Computed values

formula & space group & theory & remark & result & experiment \\
\hline
ThPd5 & P6/mmm, No. 191 & DFT-r2SCAN & - & net spin moment 0.0 Bohr magnetons per atom & - \\
BiThO3(IO3) & Pc, No. 7 & r2SCAN+D4 & without LO-TO splitting & highest optical phonon frequency at Γ 789 cm-1 & - \\
rhombohedral GeSe & - & r2SCAN+rVV10 & - & E_form -0.2 eV/atom & GeSe (Pnma): formation enthalpy = -50.3 kJ/mol (298.15 K, fluorine combustion calorimetry) \\
LiH4Cl5 & I-4, No. 82 & DFT-r2SCAN & - & net spin moment 0.0 Bohr magnetons per atom & - \\
Na3SrPd & Cmcm, No. 63 & time-dependent LDA & - & TDDFT principal electron energy-loss peak position 6 eV & - \\
LiBH4 & P42/mnm, No. 136 & rev-vdW-DF2 & - & calculated bandgap 5.7 eV & - \\
Pb2SiO4 & C2, No. 5 & r2SCAN, harmonic & - & softest optical mode frequency at the Γ point (r2SCAN, negative for an unstable mode) 32 cm-1; r2SCAN wavenumber of the highest optical mode at Γ excluding the non-analytical term 926 cm-1; lowest cell-doubling phonon frequency (r2SCAN, negative if imaginary) -13 cm-1; frequency of the leading phonon instability in r²SCAN (negative, 0 if no mode is unstable) -13 cm-1; highest phonon frequency calculated with r2SCAN 981 cm-1 & - \\
Al2BP3O12 & P1, No. 1 & DFT-r2SCAN & - & high-frequency relative permittivity 2.26; lowest zone-center optical phonon frequency 69 cm-1; ω_max(Γ) with LO–TO splitting 1297 cm-1 & - \\